* triclinic CuWO4 in P-1, (110) surface, 3.4 Å film: hybrid DFT (HSE06) (remark: not the ground state) surface energy per unit area 0.31 J/m²
* (100)-oriented Ni5Al3 surface in Pbam, #55, 7.4 Å thick film: hybrid DFT (HSE06) (remark: doubtful: it includes the strain energy of another functional's geometry) surface energy per unit area 2.28 J/m²
* YZn4Ga2 in Cmmm, (110) surface, 11.6 Å film: DFT (r2SCAN) surface energy per unit area 1.21 J/m²
* (11-20)-oriented BaCeN2 surface in P63/mmc, #194, 3.6 Å thick film: MACE-MPA-0 (machine-learned potential) (remark: doubtful) surface energy per unit area 0.30 J/m²
* (101)-oriented Sc4NbCo5 surface in P4/mmm, #123, 12.1 Å thick film: hybrid DFT (HSE06) (remark: doubtful: it includes the strain energy of another functional's geometry) surface energy per unit area 2.12 J/m²
* (001)-oriented pyrite-type iron ditelluride surface, 15.4 Å thick film: vdW-DF3-opt2 (remark: doubtful: it includes the strain energy of another functional's geometry) surface energy per unit area 0.98 J/m²
* TaMo in P4/nmm, (100) surface, 8.0 Å film: DFT (r2SCAN) surface energy per unit area 3.47 J/m²
* (11-20)-oriented LiNbO3-type magnesium metastannate surface, 10.5 Å thick film: DFT (r2SCAN) surface energy per unit area 1.80 J/m²
* La6AgGa in I4/mmm, (100) surface, 8.0 Å film: DFT (r2SCAN) surface energy per unit area 0.72 J/m²
* (010)-oriented IrSnTe4 surface in C2/m, #12, 6.1 Å thick film: DFT (r2SCAN) (remark: doubtful: it includes the strain energy of another functional's geometry) surface energy per unit area 0.60 J/m²
* (110)-oriented MgTaRh2 surface in P4/mmm, #123, 8.6 Å thick film: DFT (r2SCAN) (remark: doubtful: it includes the strain energy of another functional's geometry) surface energy per unit area 1.86 J/m²
* TaSnSe2 in P-6m2, (11-20) surface, 5.1 Å film: hybrid DFT (HSE06) (remark: doubtful: it includes the strain energy of another functional's geometry) surface energy per unit area 0.90 J/m²
* Pt2Ni in I4/mmm, (001) surface, 11.0 Å film: DFT (r2SCAN) surface energy per unit area 1.82 J/m²
* Ag7Cu2 in C2/m, (100) surface, 13.0 Å film: HSE12s (remark: doubtful: it includes the strain energy of another functional's geometry) surface energy per unit area 1.03 J/m²
* (101)-oriented Zr4CoAg surface in P4/mcc, #124, 6.2 Å thick film: DFT-PBEsol surface energy per unit area 1.77 J/m²
* (010)-oriented Cd2ZnSeTe2 surface in Cm, #8, 4.4 Å thick film: DFT-PBEsol surface energy per unit area 0.26 J/m²
* (100)-oriented InGaPAs surface in Pmm2, #25, 10.1 Å thick film: LAK (remark: doubtful: it includes the strain energy of another functional's geometry) surface energy per unit area 0.66 J/m²
* (001)-oriented ZrTi2Nb6 surface in C2/m, #12, 14.0 Å thick film: PET-MAD-S 1.6 (machine-learned potential) surface energy per unit area 2.16 J/m²
* (101)-oriented Hf2Ni surface in I4/mcm, #140, 10.0 Å thick film: DFT-PBEsol surface energy per unit area 2.09 J/m²
* (001)-oriented CaIrGa4 surface in Pmma, #51, 6.9 Å thick film: PET-MAD-S 1.6 (machine-learned potential) surface energy per unit area 0.94 J/m²
* (110)-oriented Y2PdGa surface in Fm-3m, #225, 7.4 Å thick film: DFT (r2SCAN) surface energy per unit area 1.09 J/m²
* (001)-oriented V3WCr surface in C2/m, #12, 11.7 Å thick film: N12 (remark: doubtful: it includes the strain energy of another functional's geometry) surface energy per unit area 3.15 J/m²
* (10-10)-oriented AcOH surface in R-3m, #166, 6.0 Å thick film: DFT (LDA) (remark: doubtful: it includes the strain energy of another functional's geometry) surface energy per unit area 1.22 J/m²
* cesium calcium tribromide (CsCaBr3) in Cmcm, #63, (100) facet, 8.6 Å thick film: BLYP surface energy per unit area 0.24 J/m²